{"compound": "Bi2GaSbTe6", "space_group": "Cm", "method": "LDA", "remark": "doubtful: it includes the strain energy of another functional's geometry", "energy relative to the Pm order with 30% unlike pairs [meV/atom]": 10.12}